Crystal	Space group	Case	observed	Functional	Remark	Result
chalcopyrite zinc germanium phosphide	-	based on the r2SCAN crystal structure	refractive index = 3.09 (chalcopyrite), size of the birefringence = 0.039 (single crystal, positive (ne > no))	r2SCAN with independent particles and G0W0's gap	at long wavelengths	n 3.14; birefringence 0.0212
titanium aluminum carbide 312 MAX phase	-	-	a = 3.075, c = 18.578 Å (312 MAX phase)	r2SCAN+D4	-	unit-cell edge length a 3.062 angstrom; unit-cell parameter c 18.582 angstrom
B27 titanium monosilicide	-	-	-	SCAN	-	V/N 14.7 Å3/atom
B20 MnSi	P213	-	a = 4.56 Å	PBEsol	-	unit-cell edge length a 4.474 angstrom